Computed values

[DFT-HSE06] α-quartz silicon(IV) oxide (P3221, trigonal), Be-for-Si substitution, charge -1, spin 1/2, about C1 symmetry, nucleus: O with 1 Si at 1.61 Å and 1 Be at 1.65 Å, with the most spin: principal component of A(¹⁷O) with the smallest absolute value = 35.5 MHz, oxygen-17 hyperfine interaction tensor eigenvalue with the middle absolute value = 36.7 MHz, ¹⁷O HFC principal value A_ii (greatest in magnitude) = -202 MHz, core-polarization contribution to the ¹⁷O isotropic hyperfine coupling constant = 66.4 MHz